{"compound": "Hf2Al", "space_group": "I4/mcm", "system": "(001) surface", "method": "r2SCAN meta-GGA", "surface energy γ [J/m²]": 2.08}
{"compound": "potassium calcium lead oxide (K2CaPbO4)", "space_group": "No. 13", "method": "HSE06 hybrid DFT", "calculated band-gap energy [eV]": 2.88}
{"compound": "Al4In4Cu8PTe15", "space_group": "No. 1", "method": "r2SCAN meta-GGA", "magnetization M [μB/atom]": 0.00}
{"compound": "hafnium titanium nitride (Hf2TiN3)", "space_group": "No. 139", "method": "r2SCAN meta-GGA", "bulk elastic modulus [GPa]": 276}
{"compound": "lead mercury oxide (PbHgO2)", "space_group": "No. 166", "method": "HSE06 hybrid DFT", "calculated smallest valence-to-conduction band separation at the same k-point [eV]": 2.71}
{"compound": "Nb5Ru", "space_group": "Cmmm", "system": "(151) surface", "method": "r2SCAN meta-GGA", "surface energy γ [J/m²]": 2.61}
{"compound": "Y2Ga3Al3B8O24", "space_group": "No. 1", "method": "HSE06 with spin-orbit coupling where it matters, at 300 K", "electron density-of-states effective mass (HSE06) [m_0]": 2.68}
{"compound": "Ta4Nb4Ru intermetallic", "space_group": "No. 139", "method": "r2SCAN meta-GGA", "calculated band-gap energy [eV]": 0.00}
{"compound": "ZnAl2Te4", "space_group": "I-4", "method": "HSE06 hybrid DFT", "calculated band-gap energy [eV]": 2.47}
{"compound": "In12RhV3O28", "space_group": "P1", "method": "r2SCANh", "volumetric mass density [g/cc]": 6.65, "energy above the convex hull of competing phases [meV atom⁻¹]": 90}
{"compound": "PaMnSi2", "space_group": "Pnma", "method": "r2SCAN+rVV10", "bulk elastic modulus [GPa]": 128}
{"compound": "calcium lanthanum phosphide (Ca3LaP3)", "space_group": "No. 198", "method": "r2SCAN meta-GGA", "ΔH_f [eV per atom]": -1.48}
{"compound": "zirconium carbide (Zr10C9)", "space_group": "No. 15", "method": "r2SCAN meta-GGA", "r2SCAN-calculated fluorine adsorption energy ΔE_F [eV]": -2.871}
{"compound": "Ba2TlSbO6 (210)", "space_group": "No. 225", "method": "r2SCAN meta-GGA", "surface energy γ [J/m²]": 1.13}
{"compound": "NaSbI4 (111)", "space_group": "No. 13", "method": "r2SCAN+rVV10", "surface energy γ [J/m²]": 0.21}
{"compound": "Ca6Si2O", "space_group": "P21/c", "method": "HSE06 hybrid DFT", "calculated band-gap energy [eV]": 0.77}